NH4F·NH3 (space group Pca2_1) by r2SCAN+rVV10 => average on-site IFC (N) 856 N/m, average on-site IFC (H) 248 N/m, average on-site IFC (F) 58 N/m
AgPb2Br5 (space group C2/c) by r2SCAN+rVV10 => average on-site IFC (Ag) 35 N/m, average on-site IFC (Pb) 43 N/m, average on-site IFC (Br) 45 N/m
Y2NiTiO6 (space group P21/c) by r2SCAN+U => average on-site IFC (Y) 219 N/m, average on-site IFC (Ni) 201 N/m, average on-site IFC (Ti) 357 N/m, average on-site IFC (O) 190 N/m
Ba3Ti2MoO9 (space group C2/m) by r2SCAN+U => average on-site IFC (Ba) 131 N/m, average on-site IFC (Ti) 272 N/m, average on-site IFC (Mo) 396 N/m, average on-site IFC (O) 159 N/m
NiTi2O5 (space group Cmcm) by r2SCAN+U => average on-site IFC (Ni) 182 N/m, average on-site IFC (Ti) 354 N/m, average on-site IFC (O) 218 N/m
ZnMnCr4S8 (space group F-43m) by r²SCAN => average on-site IFC (Zn) 97 N/m, average on-site IFC (Mn) 126 N/m, average on-site IFC (Cr) 197 N/m, average on-site IFC (S) 154 N/m
BaCaMgSbAs (space group Cmc2_1) by r2SCAN+rVV10 => average on-site IFC (Ba) 55 N/m, average on-site IFC (Ca) 69 N/m, average on-site IFC (Mg) 83 N/m, average on-site IFC (Sb) 88 N/m, average on-site IFC (As) 82 N/m
K2B6H6 (space group Fm-3m) by r²SCAN => average on-site IFC (K) 27 N/m, average on-site IFC (B) 436 N/m, average on-site IFC (H) 143 N/m
RbBe2(BO3)F2 (rubidium beryllium fluoroborate) (space group R32) by r²SCAN => average on-site IFC (Rb) 39 N/m, average on-site IFC (Be) 289 N/m, average on-site IFC (B) 685 N/m, average on-site IFC (O) 420 N/m, average on-site IFC (F) 127 N/m
BaNd2MnS5 (space group I4/mcm) by r²SCAN => average on-site IFC (Ba) 46 N/m, average on-site IFC (Nd) 114 N/m, average on-site IFC (Mn) 140 N/m, average on-site IFC (S) 100 N/m
BaAg2SiSeS3 (space group Cm) by r²SCAN => average on-site IFC (Ag) 39 N/m, average on-site IFC (Ba) 57 N/m, average on-site IFC (Si) 284 N/m, average on-site IFC (Se) 125 N/m, average on-site IFC (S) 132 N/m
filled skutterudite CeFe4P12 (space group Im-3) by r²SCAN => average on-site IFC (Ce) 121 N/m, average on-site IFC (Fe) 335 N/m, average on-site IFC (P) 214 N/m
Co(H2PO4)2·2H2O (space group P21/c) by r2SCAN+U+rVV10 => average on-site IFC (Co) 176 N/m, average on-site IFC (H) 224 N/m, average on-site IFC (P) 1051 N/m, average on-site IFC (O) 442 N/m
alpha-Cu2P2O7 (space group C2/c) by r²SCAN => average on-site IFC (Cu) 205 N/m, average on-site IFC (P) 981 N/m, average on-site IFC (O) 367 N/m
wurtzite-derived Mg2SbN3 by r²SCAN => average on-site IFC (Mg) 169 N/m, average on-site IFC (Sb) 493 N/m, average on-site IFC (N) 251 N/m
Zn3Ta2O8 (space group C2/c) by r²SCAN => average on-site IFC (Zn) 174 N/m, average on-site IFC (Ta) 532 N/m, average on-site IFC (O) 239 N/m